{"formula": "reaction Ir(MeCp)(cod)(g) + 28 HCOOH(g) → Ir(s) + 42 CO(g) + 47/2 H2(g) + 14 H2O(g)", "case": "cod: 1,5-cyclooctadiene", "xc": "ωB97M(2) with measured sublimation enthalpies", "remark": "the same calculation in ωB97M-V missed its lab check", "reaction enthalpy at 298 K [eV]": 26.41}
{"formula": "Ru(CH2CHCHCH2)(CO)3(g) + 4 NH3(g) → Ru(s) + 4 HCN(g) + 3 CO(g) + 7 H2(g)", "xc": "CCSD(T) with measured sublimation enthalpies", "reaction enthalpy at 298 K [eV]": 7.98}
{"formula": "the reaction Ir(Me-amd)(CO)2(g) + SiH3CH3(g) → IrSi(s) + 3/2 CH3CHNCH3(g) + 1/2 CH2NH(g) + 2 CO(g) + 3/2 H2(g)", "case": "Me-amd: N,N'-dimethylacetamidinate", "xc": "CCSD(T) with measured sublimation enthalpies and rev-vdW-DF2's formation energy of the solid", "reaction enthalpy at 298 K [eV]": 0.43}
{"formula": "gas-to-solid reaction forming one TiSi2(s) from TiF4(g) and 2 Si2H6(g), with 2 SiF2(g) and 6 H2(g) as by-products", "xc": "CCSD(T) with measured sublimation enthalpies and rev-vdW-DF2's formation energy of the solid", "reaction enthalpy at 298 K [eV]": 0.31}
{"formula": "the reaction WBr5(g) + 2 SiH3N(CH3)2(g) → WSi2(s) + 2 HN(CH3)2(g) + 5/2 Br2(g) + 2 H2(g)", "xc": "ωB97M-V with measured sublimation enthalpies and rev-vdW-DF2's formation energy of the solid", "remark": "this method missed its lab check", "reaction enthalpy at 298 K [eV]": 1.95}
{"formula": "reaction RhCl(PF3)2(g) → Rh(s) + 2 PF3(g) + 1/2 Cl2(g)", "xc": "CCSD(T) with measured sublimation enthalpies", "reaction enthalpy at 298 K [eV]": 0.67}
{"formula": "reaction 2 Al(CH3CH(CH2)CH3)3(g) + Ni(acac)2(g) → Ni(s) + 2 Al(CH3CH(CH2)CH3)2(acac)(g) + 2 CH3C(CH2)CH3(g) + H2(g)", "case": "acac: acetylacetonate", "xc": "ωB97M(2) with measured sublimation enthalpies", "remark": "the same calculation in ωB97M-V missed its lab check", "reaction enthalpy at 298 K [eV]": -2.85}
{"formula": "reaction 4/3 AlH3(N(CH3)3)(g) + MoCl4(g) → Mo(s) + 4/3 AlCl3(g) + 4/3 N(CH3)3(g) + 2 H2(g)", "xc": "CCSD(T) with measured sublimation enthalpies", "reaction enthalpy at 298 K [eV]": -4.66}
{"formula": "the reaction MoCl4(g) + 4 SiH3N(CH3)2(g) → MoSi2(s) + 4 HN(CH3)2(g) + 2 SiCl2(g) + 4 H2(g)", "xc": "ωB97M(2) with measured sublimation enthalpies and rev-vdW-DF2's formation energy of the solid", "remark": "the same calculation in ωB97M-V missed its lab check", "reaction enthalpy at 298 K [eV]": -0.85}
{"formula": "reaction 3 Rh(Me-amd)(CO)2(g) + 4/3 Si3H8(g) → Rh3Si4(s) + 3/2 CH3CHNCH3(g) + 3/2 CH3NCCH2(g) + 3 HCN(g) + 6 CO(g) + 25/3 H2(g)", "case": "Me-amd: N,N'-dimethylacetamidinate", "xc": "CCSD(T) with measured sublimation enthalpies and rev-vdW-DF2's formation energy of the solid", "reaction enthalpy at 298 K [eV]": 1.25}
{"formula": "net ALD reaction RuH2(PF3)4(g) + 6 Al(C2H5)3(g) → RuAl6(s) + 10 H2(g) + 18 C2H4(g) + 4 PF3(g)", "xc": "ωB97M(2) with measured sublimation enthalpies and rev-vdW-DF2's formation energy of the solid", "remark": "the same calculation in ωB97M-V missed its lab check", "reaction enthalpy at 298 K [eV]": 15.43}
{"formula": "reaction 2 Al(CH3)3(g) + 1/2 [CoCl2]2(g) + H2(g) → Co(s) + 2 Al(CH3)2Cl(g) + 2 CH4(g)", "xc": "ωB97M(2) with measured sublimation enthalpies", "remark": "the same calculation in ωB97M-V missed its lab check", "reaction enthalpy at 298 K [eV]": -3.76}
{"formula": "the reaction Co(acac)3(g) + SiH4(g) → CoSi(s) + 9/4 CH3CHCHC(CH3)O(g) + 15/4 CO(g) + 7/2 H2(g)", "case": "acac: acetylacetonate", "xc": "ωB97M-V with measured sublimation enthalpies and rev-vdW-DF2's formation energy of the solid", "remark": "this method missed its lab check", "reaction enthalpy at 298 K [eV]": 2.82}
{"formula": "reaction Al(CH3CH(CH2)CH3)3(g) + Ru(EtCp)2(g) → RuAl(s) + 2 cyclo[C(CHCH3)CHCHCHCH](g) + 3/2 CH3CH(CH3)CH3(g) + 3/2 CH3C(CH2)CH3(g) + H2(g)", "xc": "CCSD(T) with measured sublimation enthalpies and rev-vdW-DF2's formation energy of the solid", "reaction enthalpy at 298 K [eV]": 1.54}
{"formula": "reaction NbCl5(g) + 13/4 SiH4(g) → NbSi2(s) + 5/4 SiCl4(g) + 13/2 H2(g)", "xc": "ωB97M(2) with measured sublimation enthalpies and rev-vdW-DF2's formation energy of the solid", "remark": "the same calculation in ωB97M-V missed its lab check", "reaction enthalpy at 298 K [eV]": -3.38}
{"formula": "reaction 2 IrCp(CO)2(g) + 11 AlH3(N(CH3)3)(g) → Ir2Al9(s) + 2 AlCp(g) + 11 N(CH3)3(g) + 4 CO(g) + 33/2 H2(g)", "xc": "CCSD(T) with measured sublimation enthalpies and rev-vdW-DF2's formation energy of the solid", "reaction enthalpy at 298 K [eV]": -1.07}